compound; symmetry; functional; Sr 4d partial density of states at the Fermi level per eV per Sr atom; Rh 4d partial density of states at the Fermi level per eV per Rh atom; Pd 4d partial density of states at the Fermi level per eV per Pd atom; In 5s partial density of states at the Fermi level per eV per In atom; In 5p partial density of states at the Fermi level per eV per In atom
Sr2RhPdIn4; Amm2; DFT-r2SCAN; 0.31; 0.54; 0.14; 0.055; 0.41